First-principles data

Crystal & Space group & Functional & Total magnetic moment per atom [Bohr magnetons per atom] \\
\hline
orthorhombic NaCaLaZn$_3$O$_6$ & P2$_1$2$_1$2$_1$ & DFT-r2SCAN & 0.00 \\
CaTiAu2Sn2 & I-42d & DFT-r2SCAN & 0.00 \\
MgBe2S3 & Cc & DFT-HSE06 & 0.00 \\
Li2SrZr2N4 & R-3m & DFT-HSE06 & 0.00 \\